Formula	Symmetry	Case	Theory	Remark	Result
non-crystalline In-Zn oxide of metal composition In:Zn = 1:3	-	Zn atom (bonded to 4 O; 3.48 Å from the defect) at an O vacancy (charge +2; the missing O was bonded to 1 In and 3 Zn; nearest metals Zn at 2.1 Å, Zn at 2.1 Å, In at 2.5 Å, Zn at 2.8 Å and In at 3.3 Å)	LAK on r2SCAN geometries	such values missed their lab check; a learned potential made the glass; the sign means little, as η is near 1	C_Q(⁶⁷Zn) -17.2 MHz
non-crystalline In-Zn oxide of metal composition In:Zn = 1:5	-	Zn atom (bonded to 5 O; 2.79 Å from the defect) at interstitial H (charge +1; as a hydroxyl; nearest metals Zn at 2.3 Å, Zn at 2.4 Å, Zn at 2.6 Å, Zn at 2.7 Å and Zn at 2.8 Å)	HSE06 on r2SCAN geometries	such values missed their lab check; a learned potential made the glass; includes a lasting rearrangement of the glass	C_Q(⁶⁷Zn) 9.0 MHz
amorphous Si2N2O surface with NH2, OH and NH densities of 1.7, 3.4 and 3.4 nm⁻², respectively	-	surface N atom (bonded to 2 Si, and to C of the adsorbate; 2.7 Å below the adsorbate-free surface's top heavy atom) beside reacted CF2 (inserted into a surface Si-N bond), areal coverage of 0.85 per square nanometer	r2SCAN ΔSCF on r2SCAN+rVV10 geometries	its lab check passed, but had no case like this; one small patch, and a learned potential made the glass; the surface is metastable, as it has a lower form; other products may be lower	N 1s core-level binding energy (CLBE, from the surface's pre-adsorption vacuum level, aligned to one measured peak) 403.16 eV; N 1s binding energy shift relative to the substrate peak 0.96 eV; initial-state N 1s chemical shift referenced to the substrate signal 0.77 eV; final-state term of ΔEB(N 1s) relative to the substrate peak 0.19 eV
(benzene)(1,3-cyclohexadiene)ruthenium adsorbed on bare Cu2O(111)	-	coverage 0.81 per nm², intact	rev-vdW-DF2//r2SCAN+rVV10	not checked against measurements; partly dissociated, with a bond stretched by over 18%; the surface is metastable, as it has a lower form	adsorbate binding energy Eb (more negative = stronger binding) -1.63 eV
As vacancy with added H near the Al2O3/As-terminated In0.5Ga0.5As(001) interface	-	top interface Al2O3/In0.5Ga0.5As(001) with As termination, no. 1, 1.1 Å on the In0.5Ga0.5As side	r2SCAN	one site in one model; not checked against measurements	binding energy Eb referenced to an isolated H atom, positive for a bound state, with the defect charge unchanged at +2 3.36 eV; binding energy Eb referenced to an isolated H atom, positive for a bound state, with the defect charge unchanged at +1 2.48 eV; energy released on binding a free H atom when EF lies at the top of the In0.5Ga0.5As valence band 2.97 eV; energy cost of removing the bound H as a free atom with EF at mid-gap of In0.5Ga0.5As 2.87 eV; Eb vs. free H atom (EF = Ec of In0.5Ga0.5As, > 0 if bound) 2.78 eV
one additional C atom incorporated in an amorphous WN matrix	-	avg. over cells, w/o ZPE	PBEsol on rescaled r2SCAN geometries	not checked against measurements; a most stable site has a host atom moved to another place, and a lower one may have been missed; a lower path may have been missed; a cell of the glass isn't fully settled; the settled glass's own saddles weren't calculated, which makes the barrier unsure; an unconverged hop may be higher; for H in metallic glasses such barriers are mostly above the measured ones; a learned potential made the glass	activation energy of the diffusion coefficient 3.24 eV
bare Pt(111) slab	-	Cl atom (bonded to 3 Pt of the surface; one of 2 alike) of reacted Cl2 (split into 2 × Cl (on Pt)), areal coverage of 0.94 per square nanometer	PBEsol ΔSCF on r2SCAN+rVV10 geometries	not checked against measurements; other products may be lower	Cl 2p3/2 XPS BE shift (ref. Cl bonded to Cl in Cl2 gas, adsorbate-free surface WF added) -3.55 eV
clean hexagonal La2O3(0001) slab	-	ordered monolayer of the amine C6H7N (R-NH2 → RNH2*, R = phenyl), molecular coverage 2.99 nm⁻², 2 per periodic cell	rev-vdW-DF2	this kind of calculation missed its lab check; such changes were mostly too negative	coating-induced vacuum level shift without band bending -0.49 eV
alpha-Ga2O3	-	Cl_O, q = +1	PBEsol (partly with r2SCAN force constants) + T-matrix	not checked against measurements; the defect's scattering is probably a little low; a charged defect's resonance can depend on the cell's size	lowest resonance frequency in phonon scattering from the phase shifts, including broad resonances 3.3 THz
bilayer of BiTeCl (Cl-Bi-Te from the bottom) on BiTeCl (Te-Bi-Cl from the bottom) sliding from AbC AbC to AbC BcA stacking	-	stacking listed bottom to top, anions in uppercase	rev-vdW-DF2	not checked against measurements; sensitive to the choice of valence shells	interlayer binding energy (in AbC BcA stacking) 12.29 meV/Å²; interlayer sliding barrier out of the AbC BcA stacking 26.87 meV per unit cell; sliding barrier per area (out of AbC BcA stacking) 1.718 meV/Å²; sliding barrier out of AbC AbC stacking 21.26 meV per unit cell; peak interlayer shear stress (out of AbC BcA stacking) 349 MPa
VSi2	P6222, no. 180	S bound to the V vacancy, S neighbouring 6 Si and 1 V, vacancy creation included, S from H2S precursor giving off H2, V removed to its elemental phase	PBEsol on rescaled r2SCAN geometries	not checked against measurements	solution energy E_sol excluding zero-point energy 4.63 eV; solution energy E_sol with r²SCAN ZPE 4.55 eV
amorphous InGaZnO4 quenched at 270 K/ps	-	O atom (neighbours Ga at 1.89 Å (which has 4 O), Zn at 1.99 Å (4 O), Zn at 2.02 Å (4 O), Ga at 2.08 Å (5 O)), quenched structure 8, no defects, broadening of 1 eV, energy axis shifted so the ZnO peak matches experiment	LAK with a full core hole on r2SCAN geometries	such values missed their lab check; a learned potential made the glass	X-ray absorption onset E_onset at the O K edge (0.25 Mb criterion) 532.51 eV; spectral centroid Ec of the oxygen K-edge absorption in the range 528 to 548 eV 538.92 eV; location of the 1st of 3 maxima in the O K-edge absorption cross-section 534.9 eV; O K-edge NEXAFS peak energy (2nd peak out of 3) 537.8 eV; O K-edge XAS peak energy E_peak (3rd of 3) 541.0 eV
monoclinic ZrO2	P21/c	Al on Zr's site next to interstitial H, charge +1, spin 1/2, about C1 symmetry, nucleus: O with 1 Al at 1.98 Å and 3 Zr at 2.22 to 2.70 Å, 2.47 Å from the atom with the most spin	HSE06	a lower, rearranged state exists	smallest-magnitude principal value of the ¹⁷O hyperfine tensor -1.52 MHz; intermediate-magnitude principal value of the ¹⁷O hyperfine tensor -1.67 MHz; ¹⁷O HFC principal value Aii (greatest in magnitude) -61.6 MHz; core spin-polarisation contribution to A_iso(¹⁷O) 17.0 MHz
wurtzite AlN	P63mc	O on N's site next to Zn on Al's site, charge +1, spin 1/2, about Cs symmetry, nucleus: Al with 4 N at 1.87 to 1.91 Å, 1.91 Å from the atom with the most spin	DD-PBE0 on HSE06 geometries	-	aluminum-27 nuclear quadrupole coupling eQV_zz/h 4.36 MHz; net spin within the atom's Voronoi cell 0.001 electrons
the reaction TiF4* + SiCl3* → TiF3* + SiCl3F* on Si/Ti-terminated C54-TiSi2(131) (axes a < b < c)	-	-	optB88-vdW//rev-vdW-DF2	this method puts whole depositions too far uphill	ΔE_rxn (species adsorbed separately) 1.17 eV
sapphire (Al2O3)	-	Mg_Al–Mg_Al center, charge -1, spin 1/2, about C1 symmetry, nucleus: Al with 6 O at 1.83 to 2.01 Å, 1.83 Å from the atom with the most spin	HSE06	the isotropic part lacks core polarization	²⁷Al isotropic hyperfine coupling constant -24.9 MHz; ²⁷Al anisotropic hyperfine constant b (A∥ = a + 2b) 1.12 MHz
gas-phase dissociative electron attachment e⁻ + Hf(NHtBu)(OMe)3 → Hf(OMe)3 + NHtBu⁻	-	-	B2GP-PLYP-D3(BJ)//ωB97X-D3(BJ)	not checked against measurements	thermodynamic threshold (T = 0 K) 3.65 eV
HfSiO4	I41/amd	La on Hf's site next to Y on Hf's site, in its lowest form at each charge	DD-r2SCAN	the supercell may bias an open shell's anisotropy; not checked against measurements	lowest principal value of the force dipole tensor at defect charge q = +1, Fermi level at the top of the valence band (positive when it dilates the crystal) 40.3 eV; intermediate principal value of the elastic dipole tensor (positive = expansive) for charge state +1, Fermi level at the VBM 42.6 eV; largest principal value of the elastic dipole tensor in charge state +1 with the Fermi level at the VBM (positive for lattice expansion) 50.5 eV
Mo(110) (one adatom)	-	added Mo atom (originally bonded to 4 Mo) carrying 3 acac, periodic surface cell, 1.75 nm² in area	r2SCAN+rVV10	a state may be metastable	residual coordination number of the Mo atom to the surface 4
pristine MgO(100)	-	F atom (bonded to Mo, and to Mg of the surface; one of 4 alike) of intact adsorbed MoF6, areal coverage of 0.71 per square nanometer	r2SCAN ΔSCF on r2SCAN+rVV10 geometries	not checked against measurements; a bond of the surface opens; less sure, as electrons probably drifted into a level that the hole pulls down	F 1s binding energy shift relative to F bonded to Mo in gas-phase MoF6 -3.21 eV; final-state relaxation contribution to the F 1s chemical shift from fluorine bonded to molybdenum in the free MoF6 molecule -1.11 eV
Cu	Fm-3m, no. 225	Sb_Cu	PBEsol on r2SCAN geometries	not checked against measurements	Sb defect formation energy (reference: elemental bulk Sb) 0.75 eV
single aluminum vacancy near the interface of fully strained Al0.25Ga0.75N on (0001)-oriented GaN	-	3.5 Å deep in Al0.25Ga0.75N, from interface 2 (N-polar (000-1) GaN against Al0.25Ga0.75N), 4-fold N coordinated	r2SCAN	one site in one model; one charge is only metastable; the defect moves or rebonds away from this site; the same calculation in HSE06 missed its lab check	defect transition level (+4/+3) above EV of GaN -0.49 eV
PtSSe-on-GaS bilayer, AbbA CaB stacked, with the PtSSe layer ordered S-Pt-Se upward	-	stacking listed bottom to top, anions in uppercase, layers strained to a common in-plane lattice constant	optB86b-vdW	not checked against measurements; sensitive to the choice of valence shells	interlayer sliding energy relative to the AbbA BcA registry 4.53 meV per unit cell; perpendicular distance between facing atomic planes of neighbouring layers 2.973 Å
NH adsorbed on RuAl(110) exposing both Al and Ru atoms	-	-	r2SCAN+rVV10//rev-vdW-DF2	the same calculation in rev-vdW-DF2 missed its lab check; the slab's lower magnetic state isn't used	formation energy (reference species: NH3(g), H2(g)) -0.63 eV